Calculated properties

## α-GaN, pair made of a Cd-on-Ga substitution and a Cd-on-Ga substitution, charge +1, spin 3/2, about C1 symmetry, nucleus: Cd with 4 N at 2.12 to 2.23 Å, part of the defect, 2.17 Å from the atom with the most spin
DD-PBE0 on HSE06 geometries results
Voronoi spin population of the atom: 0.066 electrons

## SiH2(NEt2)2 adsorbed on bare Pd(111), intact molecule, surface coverage 0.61 nm^-2
r2SCAN+rVV10 results
remark: this method missed its lab check; at best metastable, as a reacted form is lower in r2SCAN+rVV10
adsorption energy E_ads (negative = exothermic): -1.72 eV

## OH-covered bixbyite In2O3(111), bridging OH site density 3.4 per nm², reaction O-In(acac)2* + H2O → O-In(OH)(acac)* + Hacac (co-reactant's ligand exchange; following O-H* + In(acac)3 → O-In(acac)2* + Hacac; the grafted In is bonded to one O and one OH of the surface), surface supercell of 1.78 nm²
r2SCAN+rVV10 results
remark: this method missed its lab check on barriers; a higher saddle may lie on the way; a lower path may exist; the barrier may be largely the molecule's release from another site
activation barrier from the adsorbed state: 1.44 eV
apparent activation energy (TS relative to the separated reactants): 0.13 eV
reverse activation energy from the adsorbed products: 0.38 eV
overall energy barrier including desorption (largest rise from any state to a later one): 2.57 eV

## cubic CdSe in #216, under (111)[11-2] shear, all other stress components relaxed
r2SCAN meta-GGA results
remark: this method missed its lab check; another distortion may set in much earlier
theoretical strength in shear τ_th (first local maximum of the Cauchy stress): 2.01 GPa
ratio of ideal shear strength to shear modulus: 0.185

## OC(O)CC(O)O* → OC(O)CCO* + O* on Ir(100)
RPBE//rev-vdW-DF2 results
remark: the saddle has no imaginary mode on a rigid slab
forward activation barrier from the adsorbed reactant: 0.74 eV

## tetragonal Al3Zr in #139, freestanding 0.48-nm-diameter nanowire oriented along the [110] direction, D0_23, 6-atom axial repeat (Al4Zr2)
r2SCAN meta-GGA results
remark: magnetic here, unlike the bulk, perhaps spuriously; a lower magnetic state may have been missed
electronic density of states at the Fermi energy, N(E_F): 0.375 states/(eV atom)

## As vacancy near the Al2O3/GaAs(001) interface with As termination, 3.6 Å into the GaAs from interface 1, the upper As-terminated (001) face of GaAs against Al2O3, at a site bonded to 4 Ga
r2SCAN meta-GGA results
remark: one site in one model; one charge is only metastable; includes a wider rearrangement of the stack; the defect moves or rebonds away from this site; the same calculation in HSE06 missed its lab check
(+3/+1) charge transition level above the VBM of GaAs: -0.34 eV
(+2/+1) charge transition level above the VBM of GaAs: -0.67 eV

## AlSb (F-43m) with 6.25% of the Sb atoms replaced by Ge (1.1×10²¹ cm⁻³), ordered doping with neutral centers, lattice parameters constrained to undoped r2SCAN+rVV10 values, excluding spin-orbit coupling
TASK on r2SCAN geometries results
remark: not checked against measurements
depth of the Fermi level below the VBM: 0.272 eV
conduction band edge energy measured from the Fermi level: 2.297 eV